DFT results

Task: estimate the r²SCAN+U result for CuGd₃O₆ in P-1 (temperature: 300).
Answer: four-phonon scattering fraction for heat-carrying modes at 300 K from the Boltzmann transport equation with r2SCAN+U 14.4 % and mean free path at which the normalized cumulative κ_ph reaches 0.5 at 300 K in r²SCAN+U BTE calculations 19.0 nm

Task: estimate the HSE06 result for Rb2MgGeTe4 in I-42m.
Answer: lattice thermal conductivity along the most conductive direction at 300 K from the Boltzmann transport equation with HSE06 1.30 W/(m·K)